Computed values

[RPBE] S substituting for Si at the (101) twin boundary in C54 TiSi2, 1.24 solute atoms per nm², with a the shortest axis and c the longest (remark: not checked against measurements; the solute's site lies off the boundary plane): segregation energy from the same sort of site in bulk TiSi2 (negative if bound) (most stable site) = 0.12 eV